polar orthorhombic (Pca21) Hf₀.₅Zr₀.₅O₂, uniform switching with polar-spacer interchange, (111) film, ε_biax = -1%, one quasirandom Hf₁₆Zr₁₆O₆₄ cell / DFT-r2SCAN (remark: not checked against measurements) / switching barrier 58.1 meV per formula unit / spontaneous polarization (half the charge switched along c) 54.0 μC/cm²
polar orthorhombic (Pca21) HfO2 with Fe on 18.8% of the cation sites and compensating vacancies on 4.69% of the O sites, stress-free, one quasi-random Hf26Fe6O61 cell, uniform polarization reversal with oxygen crossing the cation planes, through Pbcm / DFT-PBEsol (remark: not checked against measurements; an electronic state is unsure) / switching barrier 159.1 meV per formula unit / energy of the reversed state relative to the start, with the dopants left in place 11.3 meV per formula unit / spontaneous polarization (half the charge switched along c) 74.5 μC/cm²
La-doped wurtzite AlN with La on 8.33% of cation sites, (0001) layer under equibiaxial strain of +2%, one Al₄₄La₄N₄₈ special quasi-random cell, domain-wall-free polarity inversion through the h-BN-like layered structure / r2SCAN+rVV10 (remark: not checked against measurements) / switching barrier 323.2 meV per formula unit / energy of the reversed state relative to the start, with the dopants left in place 1.1 meV per formula unit / spontaneous polarization (half the charge switched along c) 117.9 μC/cm²
Zn-Nb co-doped wurtzite GaN with 25% Zn and 12.5% Nb on the cation sites, zero stress, one Ga₃₀Zn₁₂Nb₆N₄₈ SQS supercell, coherent switching path through the planar layered-hexagonal structure / DFT-PBEsol (remark: not checked against measurements) / switching barrier 259.3 meV per formula unit / energy of the reversed state relative to the start, with the dopants left in place -2.8 meV per formula unit / spontaneous polarization (half the charge switched along c) 128.5 μC/cm²
vacancy-compensated Zn-doped wurtzite GaN (Zn on 18.8% of cation sites, vacancies on 6.25% of N sites), zero stress, single Ga₃₉Zn₉N₄₅ SQS, lowest-energy unconstrained switching path found, 48 f.u. reversed / DFT-PBEsol (remark: not checked against measurements) / switching barrier 90.5 meV per formula unit
polar orthorhombic (Pca2_1) ZrO₂, Gd on 6.25% of cation sites, Ge on 3.12% of cation sites, compensating O vacancies on 1.56% of O sites, zero stress, single Zr₂₉Gd₂GeO₆₃ SQS, lowest-energy unconstrained switching path found, 32 f.u. reversed / r2SCAN+rVV10 (remark: not checked against measurements; its saddle is one of uniform reversal) / switching barrier 25.8 meV per formula unit
Mg-doped polar orthorhombic HfO₂ (Pca2₁) with Mg on 3.12% of cation sites and charge-compensating vacancies on 1.56% of O sites, (001) film with ε_xx = ε_yy = 0% in the film plane, one Hf₃₁MgO₆₃ SQS supercell, all polar units switched together via the tetragonal phase / HSE06 on r2SCAN+rVV10 geometries (remark: not checked against measurements; the tetragonal structure is distorted) / switching barrier 64.9 meV per formula unit
Pb-doped polar orthorhombic Hf₀.₅Zr₀.₅O₂ (Pca2₁) with Pb on 3.12% of cation sites and charge-compensating vacancies on 1.56% of O sites, 0 GPa, one Zr₁₆Hf₁₅PbO₆₃ quasirandom supercell, spatially uniform +P to −P switching, cross-plane oxygen motion through Pbcm / DFT (LDA) (remark: not checked against measurements) / switching barrier 140.8 meV per formula unit / energy of the reversed state relative to the start, with the dopants left in place 0.8 meV per formula unit / spontaneous polarization (half the charge switched along c) 65.1 μC/cm²
Ce-alloyed polar Pca2₁ ZrO₂ with Ce on 6.25% of cation sites, (111)-oriented film at +3% biaxial strain, single Zr₃₀Ce₂O₆₄ special quasirandom structure, lowest unconstrained polarization-switching path found for 32 formula units / DFT-r2SCAN (remark: not checked against measurements; its saddle is one of uniform reversal) / switching barrier 1.3 meV per formula unit
polar orthorhombic (Pca21) Hf0.5Zr0.5O2 with Sc on 6.25% of the cation sites and compensating vacancies on 1.56% of the O sites, (001) film at +1% biaxial strain, one quasi-random Hf15Zr15Sc2O63 cell, uniform polarization reversal with the polar and spacer layers swapping roles / DFT-PBEsol (remark: not checked against measurements) / switching barrier 32.4 meV per formula unit / energy of the reversed state relative to the start, with the dopants left in place 10.2 meV per formula unit / spontaneous polarization (half the charge switched along c) 47.2 μC/cm²
Mg-Zr co-doped wurtzite AlN with 12.5% Mg and 12.5% Zr on the cation sites, zero stress, single Al₃₆Mg₆Zr₆N₄₈ SQS, lowest-energy unconstrained switching path found, 48 f.u. reversed / DFT-PBEsol (remark: not checked against measurements) / switching barrier 63.1 meV per formula unit
polar orthorhombic ZrO₂ (space group Pca2_1) with 12.5% of the cations replaced by La and 6.25% of the anions replaced by F, 0 GPa, one Zr₂₈La₄O₆₀F₄ quasirandom supercell, spatially uniform +P to −P switching, cross-plane oxygen motion through Pbcm / DFT-PBEsol (remark: not checked against measurements) / switching barrier 131.4 meV per formula unit / energy of the reversed state relative to the start, with the dopants left in place 14.5 meV per formula unit / spontaneous polarization (half the charge switched along c) 66.5 μC/cm²
wurtzite Ga0.75Sc0.25N with B on 2.08% of the cation sites, stress-free, one quasi-random Ga35Sc12BN48 cell, uniform polarization reversal through the layered hexagonal structure / r2SCAN+rVV10 (remark: not checked against measurements) / switching barrier 261.4 meV per formula unit / energy of the reversed state relative to the start, with the dopants left in place -0.3 meV per formula unit
wurtzite GaN with Ca on 12.5% of the cation sites and Ti on 12.5% of the cation sites, stress-free, one quasi-random Ga36Ca6Ti6N48 cell, lowest unconstrained path found for polarization reversal in 48 formula units / DFT-PBEsol (remark: not checked against measurements) / switching barrier 74.0 meV per formula unit
polar orthorhombic (Pca21) ZrO2 with Ga on 3.12% of the cation sites and Nb on 3.12% of the cation sites, stress-free, one quasi-random Zr30GaNbO64 cell, uniform polarization reversal with oxygen crossing the cation planes, through Pbcm / r2SCAN+rVV10 (remark: not checked against measurements) / switching barrier 124.7 meV per formula unit / energy of the reversed state relative to the start, with the dopants left in place -1.0 meV per formula unit / spontaneous polarization (half the charge switched along c) 69.4 μC/cm²
GaN:As (wurtzite, 8.33% of anion sites substituted), stress: 0, cell: Ga₄₈N₄₄As₄, polarization reversal path: lowest found without constraints, formula units switched: 48 / r2SCAN+rVV10 (remark: not checked against measurements) / switching barrier 120.2 meV per formula unit
AlN in the B4 (wurtzite) structure, +1% biaxially strained (0001) film, concerted polarization flip through the flat-layered hexagonal structure / DFT (LDA) (remark: not checked against measurements) / switching barrier 325.9 meV per formula unit
wurtzite Al0.67Sc0.33N with Be on 2.08% of the cation sites and O on 2.08% of the anion sites, stress-free, one quasi-random Al31Sc16BeN47O cell, lowest unconstrained path found for polarization reversal in 48 formula units / DFT-PBEsol (remark: not checked against measurements) / switching barrier 59.1 meV per formula unit
polar orthorhombic (Pca21) HfO2 with Si on 6.25% of the cation sites, (111) film at +2% biaxial strain, one quasi-random Hf30Si2O64 cell, uniform polarization reversal with the polar and spacer layers swapping roles / DFT-PBEsol (remark: not checked against measurements; the polar phase is strongly distorted; another path to the same state is lower) / switching barrier 24.9 meV per formula unit
wurtzite Al0.67Sc0.33N with Lu on 4.17% of the cation sites, stress-free, one quasi-random Al30Sc16Lu2N48 cell, uniform polarization reversal through the layered hexagonal structure / r2SCAN+rVV10 (remark: not checked against measurements) / switching barrier 79.8 meV per formula unit / energy of the reversed state relative to the start, with the dopants left in place 0.7 meV per formula unit / spontaneous polarization (half the charge switched along c) 105.9 μC/cm²
polar orthorhombic Hf₀.₅Zr₀.₅O₂ (space group Pca2_1) with 3.12% of the cations replaced by Al and 1.56% of the anions replaced by F, zero stress, single Zr₁₆Hf₁₅AlO₆₃F SQS, lowest-energy unconstrained switching path found, 32 f.u. reversed / DFT (LDA) (remark: not checked against measurements) / switching barrier 42.0 meV per formula unit
Lu-doped wurtzite GaN with Lu on 8.33% of cation sites, (0001)-oriented film at -1% biaxial strain, single Ga₄₄Lu₄N₄₈ special quasirandom structure, lowest unconstrained polarization-switching path found for 48 formula units / DFT (LDA) (remark: not checked against measurements) / switching barrier 112.9 meV per formula unit
polar orthorhombic (Pca21) Hf0.5Zr0.5O2 with uncompensated vacancies on 3.12% of the O sites, stress-free, one quasi-random Hf16Zr16O62 cell, uniform polarization reversal through the tetragonal structure / DFT-r2SCAN (remark: not checked against measurements) / switching barrier 63.2 meV per formula unit / energy of the reversed state relative to the start, with the dopants left in place 0.9 meV per formula unit / spontaneous polarization (half the charge switched along c) 53.8 μC/cm²
Ca-doped polar orthorhombic HfO₂ (Pca2₁) with Ca on 3.12% of cation sites and charge-compensating vacancies on 1.56% of O sites, (001) film with ε_xx = ε_yy = 0% in the film plane, one Hf₃₁CaO₆₃ SQS supercell, all polar units switched together via the tetragonal phase / DFT-r2SCAN (remark: not checked against measurements) / switching barrier 69.6 meV per formula unit / energy of the reversed state relative to the start, with the dopants left in place 16.3 meV per formula unit / spontaneous polarization (half the charge switched along c) 47.9 μC/cm²